[r²SCAN] amorphous gallium zinc oxide with an atomic Ga:Zn ratio of 1:2, O atom (bonded to 4 Zn; 3.12 Å from the defect) at an O vacancy holding one H (charge -1; as H on metal; the missing O was bonded to 4 Zn; nearest metals Zn at 1.8 Å, Zn at 1.8 Å, Zn at 2.0 Å, Zn at 2.2 Å and Ga at 3.1 Å) (remark: such values missed their lab check; a learned potential made the glass; it may ionize in a larger cell; metals trap two of the electrons, and in HSE06 such forms are almost never as stable as charge +1): C_Q(¹⁷O) = 1.87 MHz, asymmetry ηQ of the quadrupole coupling tensor = 0.22
[LAK on r2SCAN geometries] amorphous multicomponent oxide with In, Ga and Zn cations in a mole ratio of 5:1:3, O atom (bonded to 3 In at 2.05 to 2.21 Å), sample 6, generated by quenching, no defect introduced (remark: such values missed their lab check; a learned potential made the glass): C_Q(¹⁷O) = 5.42 MHz